Simulation summary

crystal & symmetry & system & theory & result \\
\hline
Li$_{3}$LaSb$_{2}$ & P$\bar{3}$m1 & - & hybrid DFT (HSE06) & calculated direct band gap 1.15 eV; calculated band gap in the presence of spin-orbit coupling 0.26 eV \\
LiMoTe$_{2}$Cl & R3m & - & r2SCAN+rVV10 & magnetic moment 0.00 μB per atom \\
calcium peroxide & I4/mcm & - & hybrid DFT (HSE06) & calculated direct band gap 5.24 eV \\
Zr$_{4}$N$_{2}$H & C2/m & neutral missing N atom (V$_{\mathrm{N}}$), N-rich & DFT (r2SCAN) & formation energy 4.29 eV \\
Fe$_{7}$Co$_{4}$Ga & P$\bar{1}$ & isolated Cu solute atom & DFT (r2SCAN) & enthalpy of solution of Cu 0.43 eV; Cu dissolution enthalpy under solute-saturated conditions 0.48 eV; lattice volume change per dissolved copper atom 0.9 Å³; ΔH$_{sol}$(saturation) − ΔH$_{sol}$(elemental reference) 0.06 eV \\
Y$_{3}$O$_{3}$(OH)Se & R$\bar{3}$m & - & G0W0 with spin-orbit coupling & calculated VBM–CBM gap 3.79 eV \\
Pd5Ag6Sb & P4/mmm & - & DFT (r2SCAN) & magnetic moment 0.00 μB per atom \\
RbSr$_{3}$Cu$_{11}$FeO$_{16}$ & Cm & - & hybrid DFT (HSE06) & magnetic moment 0.19 μB per atom \\
Tl$_{2}$CdZnF$_{6}$ & P2/c & - & r2SCAN+rVV10 & crystallographic density D$_{x}$ 7.36 g/cc; energy relative to competing phases 77 meV/atom; cohesive energy per atom 3.53 eV/atom \\
B2 IrAl & Pm$\bar{3}$m & H in an interstitial position (H$_{\mathrm{i}}$) & DFT (r2SCAN) & single-atom hydrogen binding energy in the host -1.51 eV; change in cell volume induced by one extra hydrogen atom 5.1 Å³; change in total cell magnetisation on addition of one hydrogen atom 0.82 μB \\
PaPbPd6 & P4/mmm & - & DFT (r2SCAN) & ΔE$_{f}$ -0.57 eV/atom \\
TiVO$_{4}$ & P$\bar{4}$2$_{1}$m & - & r2SCAN+U & volume 10.1 Å^3/atom \\